Formula & System & Theory & Remark & a$_{iso}$(²⁷Al) [MHz] & Axial part b of the aluminum-27 hyperfine interaction (A∥ = A$_{iso}$ + 2b) [MHz] \\
\hline
corundum (Al$_{2}$O$_{3}$) & complex of a N-on-O substitution and a Zr-on-Al substitution, charge +1, spin 1/2, about C1 symmetry, nucleus: Al with 5 O at 1.86 to 2.00 Å and 1 N at 1.91 Å, 1.91 Å from the atom with the most spin & PBEsol on HSE06 geometries & the isotropic part lacks core polarization & -18.8 & 1.04 \\
AlN & complex of a Mg-on-Al substitution and a Zn-on-Al substitution, charge +1, spin 3/2, about C1 symmetry, nucleus: Al with 4 N at 1.87 to 1.91 Å, 1.91 Å from the atom with the most spin & PBEsol on HSE06 geometries & the ground state is unsure; the isotropic part lacks core polarization & -3.92 & 0.32 \\